Simulation summary

Formula	Space group	Case	Functional	Remark	Interatomic separation r(Rh-Si) for the 3 Si atoms closest to Rh [Å]	Stretching force constant between rhodium and each of its 3 nearest silicon atoms [eV/Å²]	Distance between Rh and its 4th closest Si neighbour [Å]	k_stretch(Rh–Si) for the 4th nearest Si [eV/Å²]
diamond cubic Si	Fd-3m	Rh on Si's site, neutral, 1 unpaired electron	HSE06 hybrid DFT	rough, as its electronic state depends on the k-points	2.32	8.4	2.32	9.1